{"compound": "tetragonal SrTiO3", "space_group": "I4/mcm", "system": "Hg_Ti defect, q = -1, S = 1/2, approximately C1 symmetry", "method": "r2SCAN on HSE06 geometries", "remark": "this charge is never the stable one; some of the distortion may be the host's own", "net spin on all the Hg atoms [electrons]": 0.26, "net spin on all the O atoms [electrons]": 0.71, "net spin on all the Sr atoms [electrons]": -0.01, "net spin on all the Ti atoms [electrons]": 0.05}
{"compound": "rutile SnO2", "system": "Hg_Sn defect, charge state 0, spin S = 1, roughly D2h local symmetry", "method": "PBEsol on HSE06 geometries", "net spin on all the Hg atoms [electrons]": 0.43, "net spin on all the O atoms [electrons]": 1.55, "net spin on all the Sn atoms [electrons]": 0.01}